Calculations on EuInI$_3$ (space group #63) with r2SCAN+rVV10 yield a number of electrons in occupied 5d states per Eu atom of 1.3, a number of electrons in occupied 4f states per Eu atom of 7.0, a VBM-referenced center of mass of the occupied Eu 4f partial DOS of -0.09 eV, a number of electrons in occupied 5s states per In atom of 2.0, a VBM-referenced center of mass of the occupied In 5s partial DOS of -4.45 eV and a number of electrons in occupied 5p states per In atom of 0.9.
With r2SCAN+rVV10, we obtain for CsN$_2$H$_5$S$_2$O$_6$ (space group #19) a number of electrons in occupied 3p states per S atom of 1.4, a VBM-referenced center of mass of the occupied S 3p partial DOS of -6.43 eV, a number of electrons in occupied 2p states per O atom of 4.9 and a VBM-referenced center of mass of the occupied O 2p partial DOS of -2.84 eV.